BeZnTeS (space group Cm, monoclinic)
functional: PBEsol+D3
remark: doubtful: it includes the strain energy of another functional's geometry
energy of mixing from BeZnTe2 and BeZnS2 in the R3m structure: 56.23 meV/atom